Computed values

[r2SCAN+rVV10] monoclinic sodium silver copper oxide (NaAgCu₂O₄) [C2/m, No. 12]: magnetic moment per atom = 0.00 μB per atom
[r2SCANh] hexagonal thallium vanadium chloride (TlVCl₃) [P6₃/mmc, No. 194]: magnetic moment per atom = 0.00 μB per atom
[DFT-r2SCAN] monoclinic potassium scandium bromide (KScBr₄) [C2/c, No. 15]: magnetic moment per atom = 0.00 μB per atom
[DFT-r2SCAN] orthorhombic NaGe₂N₃ [Imm2, No. 44]: magnetic moment per atom = 0.00 μB per atom